DFT results

Formula, Space group, Functional, Remark, net magnetization [μB/atom]
Hf2IrN2, I4/mmm, DFT-r2SCAN, the magnetic order is undecided, 0.02
Pt4Cu3Al, I4/mmm, DFT-r2SCAN, -, 0.00
Ag4SnTe5, I-4, r2SCAN+rVV10, -, 0.00
Ti3Co5, Cmmm, DFT-r2SCAN, -, 0.64
WO2F2, Pmc2_1, HSE06+D3, -, 0.00
Ba5SnIr4O18, P1, DFT-r2SCAN, the magnetic order is undecided, 0.14
KLa2Te3, P-3m1, r2SCAN+rVV10, -, 0.00
double perovskite Sr2HoTaO6, -, DFT-PBEsol, 4f moments left out, 0.00
Ba7TiW8O32, P1, B3LYP, the magnetic order is undecided, 0.04
KSbTe2, R-3m, r2SCAN+rVV10, -, 0.00
K2CrO3, Cmc21, DFT-r2SCAN, the magnetic order is undecided, 0.33
VMo3, Fm-3m, DFT-r2SCAN, -, 0.00